DFT results

## zirconium triselenide (ZrSe3) (P2_1/m), point defect As_Se, site 2e at 0.61 0.25 0.83
r2SCAN+rVV10 with HSE06 band edges results
unpaired electron number in the q = +1 state: 0.00
unpaired electron number in the q = 0 state: 1
unpaired electron number in the q = -1 state: 0.00